We ran r2SCAN on CuTaO3 (C2/m) and found that its theoretical density is 7.07 g/cm³, its ΔE vs. competing phases is 42 meV/atom and its energy of cohesion is 6.35 eV per atom.
When Mn16GeSi15O48 (P1) is calculated with r2SCAN+U, the theoretical density is 3.86 g/cm³ and the ΔE vs. competing phases is 4 meV/atom.
When Hf2Al3C4 (P6_3/mmc) is calculated with PBEsol, the theoretical density is 7.72 g/cm³, the ΔE vs. competing phases is -4 meV/atom and the electronic density of states at the Fermi level N(E_F) is 0.10 per eV per atom.
We ran HSEsol on Cd8Si8CSb15 (C2) and found that its theoretical density is 5.53 g/cm³ and its ΔE vs. competing phases is 158 meV/atom.